- RhPt2Bi4 in C2/m, no. 12, neutral Va(Bi) (5-fold site), 28-atom simulation cell: r²SCAN density of states within about 0.4 eV of the Fermi level 0.489 states/eV per atom
- orthorhombic GdNiO3, (100) surface plane, d_slab = 5.5 Å: GGA-PBEsol largest spin moment on one atom 6.839 μB